First-principles data

Compound, Symmetry, System, Method, Remark, Formation energy [eV/atom]
tetragonal Ca3Hf2S7, "I4/mmm, #139", -, PBEsol, -, -1.7
tetragonal AgCd2InSe4, "I-42m, #121", -, PET-OMAD-S+D3(BJ) (machine-learned potential), -, -0.4
rhombohedral Pt4AsN7, "R3, #146", -, vdW-DF-C09, doubtful: it includes the strain energy of another functional's geometry, 0.2
hexagonal RbLa2TlSe4, "P-6m2, #187", -, PBEsol, -, -1.6
cubic SrMoS3, "Pm-3m, #221", -, HSE06, -, -1.0
tetragonal Na2AgPS4, "I-4, #82", -, PET-MAD-S 1.6 (machine-learned potential), -, -0.8
trigonal CoAu2SnIn, "P3m1, #156", FM state, PBEsol, -, 0.0
tetragonal BeCdO2, "I-42d, #122", -, TM, -, -1.9
monoclinic LaInCl6, "C2/c, #15", -, r2SCAN+D3(BJ), doubtful: it includes the strain energy of another functional's geometry, -2.0
Pb5Sn2Se7, Immm, Immm order with 43% unlike pairs, PET-OMAD-S (machine-learned potential), -, -0.5
tetragonal LiBSe2, "I-42d, #122", -, HSE06, -, -0.7
tetragonal LaCr2Si2, "I4/mmm, #139", -, HSE06, not the ground state; doubtful: it includes the strain energy of another functional's geometry, -0.4
orthorhombic V4Mn3Ru, "Pmmm, #47", -, MACE-MPA-0 (machine-learned potential), -, -0.3
rhombohedral MnFeCo4Ga2, "R-3m, #166", "R-3m chemical order, 50% hetero-pairs", MACE-MPA-0 (machine-learned potential), -, -0.2
trigonal MoWSi2C4, "P3m1, #156", -, PBEsol, -, 0.2
Ni2CoGe, F-43m, -, RPA@PBEsol, doubtful: it includes the strain energy of another functional's geometry, -0.1
cubic UNiCu4, "F-43m, #216", -, MACE-MPA-0 (machine-learned potential), -, 0.1
tetragonal CdMnSn, "P4/nmm, #129", -, r²SCAN, not the ground state, 0.0
hexagonal CrPt3, "P6_3/mmc, #194", -, MACE-MPA-0 (machine-learned potential), -, -0.2
La4InTe2S, I4/mmm, -, RPA@r2SCAN, doubtful: it includes the strain energy of another functional's geometry, -1.5
La2Ir4GaSn3, P-4m2, -, r2SCAN+SOC, -, -0.7
trigonal BaMnWO6, "P312, #149", -, vdW-DF-C09, doubtful: it includes the strain energy of another functional's geometry, -2.6
tetragonal BaZrSe3 (barium zirconium selenide), "I4/mcm, #140", -, PBEsol, -, -1.7
orthorhombic TiMo2TaSi4, "Pmm2, #25", -, r²SCAN, -, -0.3
tetragonal CrPt4Ni3, "I4/mmm, #139", -, HSE06, doubtful: it includes the strain energy of another functional's geometry, -0.3
cubic PoCl2, "Fm-3m, #225", -, MS1, -, 0.1
tetragonal Nb2Pd3Ag, "P4mm, #99", -, SevenNet-0 (machine-learned potential), -, -0.2
cubic AgBC4P4, "P-43m, #215", -, r2SCAN+D4, -, 1.0
cubic BeHg3S4, "P-43m, #215", -, r²SCAN, -, -0.4
orthorhombic Ag12In3Au, "Fmm2, #42", -, r²SCAN, -, -0.1
orthorhombic Nb2WIrO8, "Imm2, #44", -, LDA, doubtful: it includes the strain energy of another functional's geometry, -2.4
trigonal MoTiGaC, "P-3m1, #164", -, r2SCAN+rVV10, -, -0.6